First-principles data

With HSE06 ΔSCF on r²SCAN geometries, we obtain for the metal atom (of those within 4 Å) whose 1s level changes most at an O vacancy (charge +2) in a-InGaZnO (In:Ga:Zn = 1:3:6) (remark: not checked against measurements; a learned potential made the glass; some sites aren't minima in HSE06; some sites include a lasting rearrangement of the glass) a scatter (1σ) of the core-level Zn 2p binding-energy shift (over 12 sites where that is Zn) of 0.44 eV.
Calculations on the metal atom (of those within 4 Å) whose 1s level changes most at interstitial H (charge +1) in low-density a-InGaZnO4 model with ρ = 5.53 g·cm⁻³ with HSE06 ΔSCF on r²SCAN geometries (remark: not checked against measurements; a learned potential made the glass; some sites aren't minima in HSE06; some sites include a lasting rearrangement of the glass) yield a scatter (1σ) of the core-level Zn 2p binding-energy shift (over 11 sites where that is Zn) of 0.26 eV.
With HSE06 ΔSCF on r²SCAN geometries, we obtain for the nearest metal to an H on metal at interstitial H (charge -1) in a-InGaZnO (In:Ga:Zn = 4:1:1) (remark: not checked against measurements; a learned potential made the glass; some sites include a lasting rearrangement of the glass; most sites probably have a lower form) a scatter (1σ) of the core-level Zn 2p binding-energy shift (over 5 sites where that is Zn) of 0.11 eV.